Calculated properties

Calculations on a surface Si atom (bonded to 3 O, and to S of the adsorbate; 1.7 Å below the adsorbate-free surface's top heavy atom) beside the adsorbed product of the step OH* + EtSH → SEt* + H2O on amorphous SiO2 with 4.1 OH per nm² (coverage 0.69 per nm²) with r²SCAN+rVV10 (remark: one small patch, and a learned potential made the glass; the surface is metastable, as it has a lower form; the product may have lower forms) yield a length of the shortest silicon–oxygen bond of 1.61 angstrom, a maximum Si–O bond length of 1.65 angstrom and a length of the Si-S bond to the adsorbed species of 2.10 angstrom.